Calculated properties

compound; space group; system; method; result
orthorhombic HfTi2N2; Immm; -; vdW-DF3-opt2; energy of formation -1.72 eV per atom
RbSrSb; P4/nmm; -; HSE; energy of formation -0.87 eV per atom
rhombohedral CaSrBiAsO6; R3; -; r²SCAN; mean electron mass 0.49 electron masses
trigonal GaAlNP; P3m1; -0.75% uniaxial strain along [11-20]; SevenNet-l3i5 (machine-learned potential); volume 15.4 Å³ per atom